Computed values

r2SCAN+rVV10 predicts that the reaction CH4(g) → CH3* + H* (dissociative adsorption; CH3 goes to the In rest atom and H to the In adatom) at an adatom and the nearest rest atom (bare In and bare In) on clean InN(0001)-(2×2) surface with In adatoms (surface cell area 1.30 nm²) (remark: its electronic state is in doubt; the path was followed in a higher electronic state) has a zero-point correction to the reaction energy (from the separated reactants to the product) of -0.08 eV.